Simulation summary

orthorhombic Ag2SiSe3 (space group Cmc2_1, orthorhombic), (100) slab, film 12.0 angstroms in thickness
functional: r²SCAN
electron affinity (EA): 4.1 eV

scheelite-type LuVO4 (space group I4_1/a, tetragonal), (101) slab, film 4.5 angstroms in thickness
functional: HSE06
electron affinity (EA): 2.9 eV

tetragonal Ba2Se3 (space group I4_1md, tetragonal), (110) slab, film 8.6 angstroms in thickness
functional: HSE06
electron affinity (EA): 2.6 eV

orthorhombic SrZnO2 (space group Pnma, orthorhombic), (100) slab, film 5.8 angstroms in thickness
functional: LDA
remark: doubtful: the cells may differ in a second way, such as a distortion that only some of them made, so their differences needn't come from the stated change
electron affinity (EA): 3.2 eV

AlPS4 (space group C2/m), sheet, 1 layer
functional: HSE06+D3
electron affinity (EA): 3.5 eV

orthorhombic Na2PdSe2 (space group Cmc2_1, orthorhombic), (100) slab, film 3.7 angstroms in thickness
functional: HSE06
electron affinity (EA): 2.5 eV

orthorhombic HgZnS2 (space group Pna2_1, orthorhombic), (010) slab, film 11.9 angstroms in thickness
functional: LDA
electron affinity (EA): 4.9 eV

trigonal GaAlPAs (space group P3m1, trigonal), (11-20) slab, film 3.9 angstroms in thickness
functional: TASK
electron affinity (EA): 3.1 eV

orthorhombic CdHg2SeTe2 (space group Cmc2_1, orthorhombic), (100) slab, film 13.5 angstroms in thickness
functional: HISS+SOC
electron affinity (EA): 4.3 eV

rhombohedral CdPbO3 (space group R-3, rhombohedral), (0001) slab, film 10.0 angstroms in thickness
functional: HSE06
electron affinity (EA): 5.2 eV

hexagonal MgCdZnS3 (space group P6_3mc, hexagonal), (10-10) slab, film 6.9 angstroms in thickness
functional: HSE06
electron affinity (EA): 3.8 eV

orthorhombic Ba2GaAsP (space group Pmmn, orthorhombic), (100) slab, film 8.6 angstroms in thickness
functional: r²SCAN
electron affinity (EA): 2.7 eV

YBiO2I2, two-dimensional crystal
functional: r²SCAN+D3(BJ)
remark: doubtful
electron affinity (EA): 4.2 eV

orthorhombic La5P4As (space group Immm, orthorhombic), (100) slab, film 8.5 angstroms in thickness
functional: N12
electron affinity (EA): 2.7 eV

tetragonal NaLaTiO4 (space group P4/nmm, tetragonal), (100) slab, film 7.5 angstroms in thickness
functional: r²SCAN+D3(BJ)
electron affinity (EA): 1.8 eV

rhombohedral GaGeSe (space group R-3m, rhombohedral), two-dimensional crystal, 2-layer slab
functional: HSE06+D3
electron affinity (EA): 4.1 eV

triclinic In2Te3 (space group P1, triclinic), two-dimensional crystal, 2-layer slab
functional: rVV10
remark: doubtful
electron affinity (EA): 5.2 eV

tetragonal ZnAl2Se4 (space group I-42m, tetragonal), (101) slab, film 14.6 angstroms in thickness
functional: r²SCAN+D4
electron affinity (EA): 3.8 eV

HfSn2S3Se3, Pb substituting for Sn (next to 4 S and 2 Se) in a sheet, 25% Pb
functional: r²SCAN
electron affinity (EA): 6.0 eV

Ga4Se3S (space group C2/m), sheet, 1 layer
functional: r²SCAN+rVV10
remark: doubtful
electron affinity (EA): 3.6 eV

monoclinic CoTeBr (space group C2/m, monoclinic), two-dimensional crystal, 1 layer thick
functional: HSE06
electron affinity (EA): 4.1 eV

orthorhombic Si2GeSn (space group Ama2, orthorhombic), (100) slab, 6.0 Å thick hydrogen-passivated film
functional: PBEsol
electron affinity (EA): 3.5 eV

monoclinic Al5P2As2Sb (space group Cm, monoclinic), (010) slab, film 4.0 angstroms in thickness
functional: r²SCAN
electron affinity (EA): 3.6 eV

monoclinic Y2LuScO6 (space group P2_1/c, monoclinic), (010) slab, film 10.9 angstroms in thickness
functional: r²SCAN
electron affinity (EA): 1.8 eV

Cs2SrZn2S4 (space group C2/m), (010) surface, 8.1 Å film
functional: r²SCAN
electron affinity (EA): 2.1 eV

tetragonal SrSiAs2 (space group I-42d, tetragonal), (110) slab, film 10.1 angstroms in thickness
functional: PBEsol+D3(BJ)
electron affinity (EA): 3.0 eV

triclinic PtTeSe4 (space group P-1, triclinic), two-dimensional crystal, 1 layer thick
functional: TM
electron affinity (EA): 4.6 eV

monoclinic WMo2S6 (space group Cm, monoclinic), two-dimensional crystal, 2-layer slab
functional: rVV10
remark: doubtful
electron affinity (EA): 4.5 eV

CdO, thin film exposing the (10-10) face, ~13 Å thick, outermost O replaced by S
functional: HSE06
electron affinity (EA): 5.8 eV

monoclinic CaZnAs (space group C2/m, monoclinic), (010) slab, film 10.5 angstroms in thickness
functional: r²SCAN+rVV10
electron affinity (EA): 2.9 eV

triclinic AlIn2Se3 (space group P1, triclinic), two-dimensional crystal, 2-layer slab
functional: TM
electron affinity (EA): 4.0 eV

alpha-V2O5, (100) slab, film 7.1 angstroms in thickness
functional: r²SCAN+D3(BJ)
electron affinity (EA): 5.7 eV
experimental value: V2O5 (Pmmn): electron affinity = 6.46 eV